DFT results

With r²SCAN, we obtain for an O vacancy with added 2 H near the interface of amorphous Al2O3 on amorphous InGaZn4O7 (5.2 Å into the amorphous Al2O3 from interface 1) (remark: one site in one model; one charge is only metastable; includes a wider rearrangement of the stack; the same calculation in HSE06 missed its lab check) a transition level above valence band of amorphous InGaZn4O7 (+2/0) of 2.44 eV.